| compound | symmetry | theory | result |
|---|---|---|---|
| CsMnTiS3 | P-1 | r2SCAN | average atomic basin volume of cesium from Bader analysis 35.7 Å3; average atomic basin volume of manganese from Bader analysis 12.1 Å3; average atomic basin volume of titanium from Bader analysis 10.2 Å3; average atomic basin volume of sulfur from Bader analysis 28.9 Å3 |
| PtRhTiSc | F4̄3m | r2SCAN | average atomic basin volume of scandium from Bader analysis 9.6 Å3; average atomic basin volume of titanium from Bader analysis 10.1 Å3; average atomic basin volume of rhodium from Bader analysis 21.1 Å3; average atomic basin volume of platinum from Bader analysis 24.0 Å3 |
| SnY₃Te₂ | C2/c | r2SCAN+rVV10 | average atomic basin volume of yttrium from Bader analysis 17.2 Å3; average atomic basin volume of tin from Bader analysis 42.5 Å3; average atomic basin volume of tellurium from Bader analysis 41.2 Å3 |
| BiTi₄Hf | C2/m | r2SCAN | average atomic basin volume of hafnium from Bader analysis 21.2 Å3; average atomic basin volume of titanium from Bader analysis 16.2 Å3; average atomic basin volume of bismuth from Bader analysis 29.8 Å3 |
| AlFeNb₆ | Pm3̄ | r2SCAN | average atomic basin volume of niobium from Bader analysis 17.3 Å3; average atomic basin volume of iron from Bader analysis 16.5 Å3; average atomic basin volume of aluminum from Bader analysis 15.6 Å3 |
| ZrPbO₄ | I4₁/a | r2SCAN | average atomic basin volume of lead from Bader analysis 13.8 Å3; average atomic basin volume of zirconium from Bader analysis 10.0 Å3; average atomic basin volume of oxygen from Bader analysis 12.3 Å3 |
| SrMg3Zn2 | P6/mmm | r2SCAN | average atomic basin volume of strontium from Bader analysis 21.8 Å3; average atomic basin volume of magnesium from Bader analysis 11.8 Å3; average atomic basin volume of zinc from Bader analysis 42.1 Å3 |
| ScZnCaNaSi₄O₁₂ | C2 | r2SCAN | average atomic basin volume of sodium from Bader analysis 8.2 Å3; average atomic basin volume of calcium from Bader analysis 11.7 Å3; average atomic basin volume of zinc from Bader analysis 8.6 Å3; average atomic basin volume of scandium from Bader analysis 8.2 Å3; average atomic basin volume of silicon from Bader analysis 2.8 Å3; average atomic basin volume of oxygen from Bader analysis 14.7 Å3 |
| CuPdLaGe₂ | P4/nmm | r2SCAN | average atomic basin volume of lanthanum from Bader analysis 21.6 Å3; average atomic basin volume of palladium from Bader analysis 20.3 Å3; average atomic basin volume of copper from Bader analysis 15.2 Å3; average atomic basin volume of germanium from Bader analysis 18.7 Å3 |
| Cr₂FeBaO₈ | C2/m | r2SCAN+U | average atomic basin volume of barium from Bader analysis 25.2 Å3; average atomic basin volume of iron from Bader analysis 8.7 Å3; average atomic basin volume of chromium from Bader analysis 7.3 Å3; average atomic basin volume of oxygen from Bader analysis 16.3 Å3 |
| SrTl₂I₈ | C2/m | r2SCAN+rVV10 | average atomic basin volume of thallium from Bader analysis 26.8 Å3; average atomic basin volume of strontium from Bader analysis 20.7 Å3; average atomic basin volume of iodine from Bader analysis 53.8 Å3 |
| ZnEuBaTe₃ | Cmcm | r2SCAN+rVV10 | average atomic basin volume of barium from Bader analysis 29.2 Å3; average atomic basin volume of europium from Bader analysis 21.3 Å3; average atomic basin volume of zinc from Bader analysis 16.9 Å3; average atomic basin volume of tellurium from Bader analysis 45.6 Å3 |